DFT results

According to r²SCAN, against HSE06's band edges, the point defect H_i in LiNbO3-type O3SnZn [R3c, no. 161] has a formation energy of interstitial H⁺ with the Fermi level at the valence band maximum (H2 gas reference) of -1.92 eV.
At the r²SCAN, against HSE06's band edges level, the point defect H_i in ordered Ba0.25Sr0.75TiO3 [I4mm, no. 107] shows a formation energy of interstitial H⁺ with the Fermi level at the valence band maximum (H2 gas reference) of -1.23 eV.